CaYSe2F (P4/nmm) by r2SCAN -> average phonon frequency of the Ca atoms 175 cm⁻¹, average phonon frequency of the Y atoms 145 cm⁻¹, average phonon frequency of the Se atoms 127 cm⁻¹, average phonon frequency of the F atoms 256 cm⁻¹
ZnPt3O6 (Cmmm) by r2SCAN -> average phonon frequency of the Zn atoms 138 cm⁻¹, average phonon frequency of the Pt atoms 193 cm⁻¹, average phonon frequency of the O atoms 530 cm⁻¹